Simulation summary

Within HSE, Zr₄CN₃ [Amm2] is found to have a volume per atom of 12.5 Å^3/atom.